We ran rev-vdW-DF2 on adsorbed Co(C2H5)Cl on Al/Co-terminated CoAl(110) (remark: this method missed its lab check; the program warned about an electronic state) and found that its formation energy w.r.t. Co(s) + CH4(g) + HCl(g) + H2(g) is 0.71 eV.
When CHNC(CH3)NC on Ni(111) is calculated with optB88-vdW//rev-vdW-DF2 (remark: the same calculation in rev-vdW-DF2 missed its lab check), the ΔEf (vs. CH4(g), NH3(g), H2(g)) is 5.09 eV.